DFT results

## solid C12H28GeO4 (SMILES CC(C)[O][Ge]([O]C(C)C)([O]C(C)C)[O]C(C)C), molecular solid, space group: I41/a, formula units per primitive cell: 2
rev-vdW-DF2 results
mean bond length ⟨d(Ge–O)⟩: 1.773 Å
shortest non-bonded O...H distance between molecules: 2.58 Å
nearest H–H distance between neighbouring molecules: 2.34 Å
shortest non-bonded C...H distance between molecules: 2.96 Å